Au2In (Cmc2_1, no. 36) was studied in r²SCAN, where its average Bader charge of Au equals -0.43 e and its average Bader charge of In equals 0.87 e. Within r²SCAN, Ga2Pd2Sc (Pmmn, no. 59) is found to have an average Bader charge of Sc of 1.61 e, an average Bader charge of Pd of -0.94 e and an average Bader charge of Ga of 0.13 e. Within r²SCAN+rVV10, Na3DyI6 (C2) is found to have a minimum Dy–I interatomic distance of 3.03 angstrom and a minimum Na–I interatomic distance of 3.14 angstrom. MnO6SbZn2 (P1, no. 1) was studied in r²SCAN+U, where its modulus of the antimony nuclear quadrupole coupling e²Qq/h equals 116 MHz and its highest-frequency Sb NQR line equals 34.8 MHz. Within r²SCAN, Ca2O6VY (P2_1/c, no. 14) is found to have an average atomic basin volume of calcium from Bader analysis of 11.7 Å³, an average atomic basin volume of yttrium from Bader analysis of 11.9 Å³, an average atomic basin volume of vanadium from Bader analysis of 6.2 Å³ and an average atomic basin volume of oxygen from Bader analysis of 13.5 Å³. Be2F8TlV (R-3, no. 148) was studied in r²SCAN+U, where its electron DOS effective mass equals 34 mₑ, its effective density of states in the conduction band at room temperature equals 4.9e+21 cm^-3, its energy separation to the next conduction band of the same spin equals 2.17 eV, its opposite-spin CB edge relative to the overall CB minimum equals 1.28 eV, its mh* equals 41 mₑ and its DOS effective mass m*_DOS (holes) equals 20 mₑ. Within r²SCAN+rVV10, InSnTe (R-3m, no. 166) is found to have a G of 14.9 GPa, a Young's modulus (Y) of 37.9 GPa, a Poisson's ratio of 0.27, a density of 5.58 g/cm³, a bulk modulus of elasticity of 26.4 GPa and an AU of 0.61. GeLiO5U (C2/c, no. 15) was studied in r²SCAN+U shifted to the HSE06 gap, where its n(589 nm) at 6° from the a axis equals 1.87, its refractive index for 589 nm light polarised parallel to the b-axis equals 1.90 and its refractive index at 589 nm approximately along c* equals 1.95.